Calculated properties

crystal, space group, case, theory, remark, result
InRhBr6, C2, -, HSE06+D3, -, lattice constant a 6.590 Å; lattice constant b 11.39 Å; lattice constant c 6.705 Å; density 4.848 g/cm³; mean distance to the nearest neighbour 2.505 Å; β of the conventional cell 108.4 °
CsRbBi2S4, C2, "(100) surface, 11.8 Å film", HSE06, doubtful: it includes the strain energy of another functional's geometry, surface energy 0.2 J/m2
Ir3RhIn4, I4/mmm, "neutral Rh-on-In antisite, 32-atom cell, from the pure elements", PBEsol, -, formation energy 1.2 eV
rutile GeO2, P42/mnm, "Ir substituting for Ge, 1 in 8", r²SCAN+D3(BJ), -, net spin moment of the cell 1 μB; largest spin moment on one atom 0.532 μB
La2IrPd, Fm-3m, "substitutional Fe on the Ir site (Fe_Ir), 1-in-8 replacement", r2SCAN, "doubtful: the run may have ended in a false, metastable or unconverged electronic or spin state", density of states within about 0.4 eV of the Fermi level 0.642 states/eV per atom; spin polarisation near the Fermi level -15.65 %; net spin moment of the cell 1.265 μB; largest spin moment on one atom 2.551 μB
CoPtCu4, P-3m1, "(11-20) face, thickness t = 7.8 Å", PBEsol, -, density of states within about 0.2 eV of the Fermi level 0.714 states/eV per atom; spin polarisation near the Fermi level -36.32 %; largest spin moment on one atom 1.796 μB
Cs2PdAuO4, Amm2, "neutral Cs interstitial, 32-atom cell", HSE12s, -, density of states within about 0.4 eV of the Fermi level 0.365 states/eV per atom
Ca6SnO8, Fm-3m, "substitutional Ga on the Sn site (Ga_Sn), 1-in-4 replacement", r2SCAN, -, lattice constant a 9.526 Å; mean distance from the doped site to its 6 nearest neighbours 2.049 Å; change in volume per atom -0.709 %